Computed values

Task: estimate the r2SCAN+rVV10 result for C13H14BrNO (space group #4).
Answer: effective mass of electrons 5.80 m0